First-principles data

| Compound | System | Method | Remark | Result |
|---|---|---|---|---|
| water-induced Ge–Si bond scission in aqueous Ge(SiH3)(OH)2-SiH3 (a molecular model of SiGe) | pure water, 4 explicit water molecules added, via the associative pathway | ωB97M-V/SMD//B3LYP-D4 | this method missed its lab check; ωB97M-V's barriers for Ge and SiGe are far above those from measured etch rates | gas-phase electronic part of the Gibbs energy barrier at 25 °C 110.7 kJ/mol; continuum solvation part of the Gibbs energy barrier at 25 °C 2.0 kJ/mol; zero-point part of the Gibbs energy barrier at 25 °C -9.5 kJ/mol; thermal enthalpy part of the Gibbs energy barrier at 25 °C -4.5 kJ/mol; entropic (-TΔS) part of the Gibbs energy barrier at 25 °C 58.6 kJ/mol |
| aqueous oxidation of the Si-H bond of Si-H at a corner of a ten-atom cage cut from silicon and capped with H, as on a (111) face (a cluster model of silicon) by peracetic acid with HF | 3 more explicit waters, c(etchant) = 1 mol/L, etchant preassembled, oxidation in one step | ωB97M-V/SMD//B3LYP-D4 | this method missed its lab check | gas-phase electronic part of the Gibbs energy barrier at 25 °C 92.5 kJ/mol; continuum solvation part of the Gibbs energy barrier at 25 °C -5.4 kJ/mol; zero-point part of the Gibbs energy barrier at 25 °C -5.7 kJ/mol; thermal enthalpy part of the Gibbs energy barrier at 25 °C 3.4 kJ/mol; entropic (-TΔS) part of the Gibbs energy barrier at 25 °C 50.0 kJ/mol |
| Si(SiH3)3-Cl + OH⁻ (Si-Cl cleavage in water, cluster model of halogen-etched Si) | direct mechanism with no adduct intermediate, 3 additional explicit waters, etchant concentration 1 mol/L | ωB97M-V/SMD//B3LYP-D4 | this method missed its lab check | gas-phase electronic part of the Gibbs energy barrier at 25 °C -67.1 kJ/mol; continuum solvation part of the Gibbs energy barrier at 25 °C 42.2 kJ/mol; zero-point part of the Gibbs energy barrier at 25 °C 2.8 kJ/mol; thermal enthalpy part of the Gibbs energy barrier at 25 °C -2.3 kJ/mol |
| reaction of H3O⁺(aq) with the Y2O3 model cluster Y(OH)2(H2O)-OY(OH)2(H2O) that hydrolyzes the Y–O bond | hydrolytic pathway, 1 M etchant, 3 added explicit waters | ωB97M-V/SMD//B3LYP-D4 | this method missed its lab check; the metal has fewer neighbors than in many solids, so may react far more easily than its film; the metal may hold too few waters; ωB97M-V's barriers on metals are below measured ones; forms with a further bridge, which can be much lower, were left out | gas-phase electronic part of the Gibbs energy barrier at 25 °C 72.3 kJ/mol; continuum solvation part of the Gibbs energy barrier at 25 °C -34.6 kJ/mol; zero-point part of the Gibbs energy barrier at 25 °C 0.6 kJ/mol; thermal enthalpy part of the Gibbs energy barrier at 25 °C -6.0 kJ/mol; entropic (-TΔS) part of the Gibbs energy barrier at 25 °C 12.0 kJ/mol |
| H3PO4-induced splitting of the Si–N bond in a water-solvated silicon nitride cluster (Si(OH)3-NHSiH3) | 1 further explicit water, etchant at 1 mol/L, associative path | ωB97M-V/SMD//B3LYP-D4 | this method missed its lab check; ωB97M-V's Si-N barriers are far below those from measured etch rates | gas-phase electronic part of the Gibbs energy barrier at 25 °C 3.0 kJ/mol; continuum solvation part of the Gibbs energy barrier at 25 °C -40.4 kJ/mol; zero-point part of the Gibbs energy barrier at 25 °C 15.7 kJ/mol; thermal enthalpy part of the Gibbs energy barrier at 25 °C -4.0 kJ/mol; entropic (-TΔS) part of the Gibbs energy barrier at 25 °C 60.0 kJ/mol |
| aqueous oxidation of the Si-Si bond of SiH(OSiH3)(SiH3)-SiH3 (a cluster model of silicon's native oxide) by H2SO5 | 1 mol dm⁻³ preassociated etchant, 3 further water molecules treated explicitly, oxidation in more than one elementary step | ωB97M-V/SMD//B3LYP-D4 | this method missed its lab check | gas-phase electronic part of the Gibbs energy barrier at 25 °C -0.6 kJ/mol; continuum solvation part of the Gibbs energy barrier at 25 °C 56.5 kJ/mol; zero-point part of the Gibbs energy barrier at 25 °C -2.3 kJ/mol; thermal enthalpy part of the Gibbs energy barrier at 25 °C 0.4 kJ/mol; entropic (-TΔS) part of the Gibbs energy barrier at 25 °C 54.8 kJ/mol |
| water-induced Si–N bond scission in aqueous SiF3-NHSi(CH3)3 (a molecular model of SiCN) | pure water, 3 explicit water molecules added, via the associative pathway | ωB97M-V/SMD//B3LYP-D4 | this method missed its lab check; rough, as its top isn't a saddle; ωB97M-V's Si-N barriers are far below those from measured etch rates | gas-phase electronic part of the Gibbs energy barrier at 25 °C -4.6 kJ/mol; continuum solvation part of the Gibbs energy barrier at 25 °C 49.7 kJ/mol; zero-point part of the Gibbs energy barrier at 25 °C -14.1 kJ/mol; thermal enthalpy part of the Gibbs energy barrier at 25 °C 2.3 kJ/mol; entropic (-TΔS) part of the Gibbs energy barrier at 25 °C -5.5 kJ/mol |
| the aqueous cleavage of the Si-O bond of Si(OSiH3)(OH)2-OSiH3 (a cluster model of SiO2) by water | 6 further explicit waters, in pure water, associative path | ωB97M-V/SMD//B3LYP-D4 | this method missed its lab check | gas-phase electronic part of the Gibbs energy barrier at 25 °C -9.9 kJ/mol; continuum solvation part of the Gibbs energy barrier at 25 °C 17.5 kJ/mol; zero-point part of the Gibbs energy barrier at 25 °C 8.5 kJ/mol; thermal enthalpy part of the Gibbs energy barrier at 25 °C -7.3 kJ/mol; entropic (-TΔS) part of the Gibbs energy barrier at 25 °C 68.1 kJ/mol |
| Si–N bond cleavage by aqueous HF2⁻ in the silicon nitride cluster model SiF3-NHSiH3 | 1 further explicit water, etchant at 1 mol/L, associative path | ωB97M-V/SMD//B3LYP-D4 | this method missed its lab check; with so few waters the barrier may be far off; ωB97M-V's Si-N barriers are far below those from measured etch rates | gas-phase electronic part of the Gibbs energy barrier at 25 °C 62.6 kJ/mol; continuum solvation part of the Gibbs energy barrier at 25 °C -31.3 kJ/mol; zero-point part of the Gibbs energy barrier at 25 °C -0.2 kJ/mol; thermal enthalpy part of the Gibbs energy barrier at 25 °C -2.4 kJ/mol; entropic (-TΔS) part of the Gibbs energy barrier at 25 °C 5.8 kJ/mol |
| aqueous cleavage of the Ge-Si bond of Ge(OH)-Si at a corner of a ten-atom cage cut from silicon and capped with H, as on a (111) face, with Si elsewhere (a cluster model of SiGe) by F⁻ | direct mechanism with no adduct intermediate, 3 additional explicit waters, etchant concentration 1 mol/L | ωB97M-V/SMD//B3LYP-D4 | this method missed its lab check; ωB97M-V's barriers for Ge and SiGe are far above those from measured etch rates | gas-phase electronic part of the Gibbs energy barrier at 25 °C 6.9 kJ/mol; continuum solvation part of the Gibbs energy barrier at 25 °C 92.5 kJ/mol; zero-point part of the Gibbs energy barrier at 25 °C -8.5 kJ/mol; thermal enthalpy part of the Gibbs energy barrier at 25 °C -0.5 kJ/mol; entropic (-TΔS) part of the Gibbs energy barrier at 25 °C 57.9 kJ/mol |
| aqueous oxidation of the Ge-Ge bond of Ge(OGeH3)3-GeH3 (a cluster model of germanium under its native oxide) by peracetic acid | stepwise oxidation mechanism, 3 additional explicit waters, etchant concentration 1 mol/L | ωB97M-V/SMD//B3LYP-D4 | this method missed its lab check; B3LYP-D4 and ωB97M-V disagree, so the saddle may be misplaced; ωB97M-V's barriers for Ge and SiGe are far above those from measured etch rates | gas-phase electronic part of the Gibbs energy barrier at 25 °C 65.7 kJ/mol; continuum solvation part of the Gibbs energy barrier at 25 °C -22.7 kJ/mol; zero-point part of the Gibbs energy barrier at 25 °C 2.3 kJ/mol; thermal enthalpy part of the Gibbs energy barrier at 25 °C 0.0 kJ/mol; entropic (-TΔS) part of the Gibbs energy barrier at 25 °C 60.5 kJ/mol |
| the aqueous cleavage of the W-O bond of WO2(OH)-OWO2OH (a cluster model of WO3) by H3PO4 | 2 further explicit waters, etchant at 1 mol/L, a path on which the metal first binds the new group | ωB97M-V/SMD//B3LYP-D4 | this method missed its lab check; the metal has fewer neighbors than in many solids, so may react far more easily than its film; the metal may hold too few waters; ωB97M-V's barriers on metals are below measured ones; forms with a further bridge, which can be much lower, were left out | gas-phase electronic part of the Gibbs energy barrier at 25 °C 42.0 kJ/mol; continuum solvation part of the Gibbs energy barrier at 25 °C 0.2 kJ/mol; zero-point part of the Gibbs energy barrier at 25 °C -6.0 kJ/mol; thermal enthalpy part of the Gibbs energy barrier at 25 °C -2.5 kJ/mol; entropic (-TΔS) part of the Gibbs energy barrier at 25 °C 2.8 kJ/mol |
| oxidation of the Ge-H bond of Ge(SiH3)3-H (SiGe cluster model) by peracetic acid(aq) with HF(aq) | 3 more explicit waters, c(etchant) = 1 mol/L, etchant preassembled, oxidation in one step | ωB97M-V/SMD//B3LYP-D4 | this method missed its lab check; B3LYP-D4 and ωB97M-V disagree, so the saddle may be misplaced; probably too high, as this functional overestimates saddles with a long O-O bond; ωB97M-V's barriers for Ge and SiGe are far above those from measured etch rates | gas-phase electronic part of the Gibbs energy barrier at 25 °C 80.8 kJ/mol; continuum solvation part of the Gibbs energy barrier at 25 °C 1.4 kJ/mol; zero-point part of the Gibbs energy barrier at 25 °C -6.3 kJ/mol; thermal enthalpy part of the Gibbs energy barrier at 25 °C 2.8 kJ/mol; entropic (-TΔS) part of the Gibbs energy barrier at 25 °C 48.6 kJ/mol |
| silicon–silicon bond cleavage of Si(OH)3–Si(OH)3 by F⁻ in water, modelling silicon | 3 added explicit waters, c(etchant) = 1 mol/L, along the associative path | ωB97M-V/SMD//B3LYP-D4 | this method missed its lab check | gas-phase electronic part of the Gibbs energy barrier at 25 °C -129.4 kJ/mol; continuum solvation part of the Gibbs energy barrier at 25 °C 102.8 kJ/mol; zero-point part of the Gibbs energy barrier at 25 °C 21.6 kJ/mol; thermal enthalpy part of the Gibbs energy barrier at 25 °C -8.6 kJ/mol; entropic (-TΔS) part of the Gibbs energy barrier at 25 °C 75.5 kJ/mol |
| the aqueous cleavage of the Si-O bond of Si(CH2Cl)(CH3)2-OSiH3 (a cluster model of a silylated oxide or low-k film) by HF | 3 further explicit waters, etchant at 1 mol/L, associative path | ωB97M-V/SMD//B3LYP-D4 | this method missed its lab check | gas-phase electronic part of the Gibbs energy barrier at 25 °C 75.1 kJ/mol; continuum solvation part of the Gibbs energy barrier at 25 °C -41.2 kJ/mol; zero-point part of the Gibbs energy barrier at 25 °C 11.0 kJ/mol; thermal enthalpy part of the Gibbs energy barrier at 25 °C -1.3 kJ/mol; entropic (-TΔS) part of the Gibbs energy barrier at 25 °C 56.2 kJ/mol |
| aqueous-phase scission of the aluminum–oxygen bond in AlCl2(H2O)-OAl(OH)2(H2O) (a molecular model for Al2O3) by the F⁻ ion | 1 M etchant, 3 more waters treated explicitly, bond from the metal to the incoming group forms first | ωB97M-V/SMD//B3LYP-D4 | this method missed its lab check; the metal has fewer neighbors than in many solids, so may react far more easily than its film; the metal may hold too few waters; ωB97M-V's barriers on metals are below measured ones; forms with a further bridge, which can be much lower, were left out | gas-phase electronic part of the Gibbs energy barrier at 25 °C 17.7 kJ/mol; continuum solvation part of the Gibbs energy barrier at 25 °C 34.3 kJ/mol; zero-point part of the Gibbs energy barrier at 25 °C -3.3 kJ/mol; thermal enthalpy part of the Gibbs energy barrier at 25 °C -0.9 kJ/mol; entropic (-TΔS) part of the Gibbs energy barrier at 25 °C 1.0 kJ/mol |